| Formula | Space group | Functional | ΔHf [eV atom⁻¹] |
|---|---|---|---|
| WRuNi2 | I-4m2, No. 119 | r2SCAN+rVV10 | -0.02 |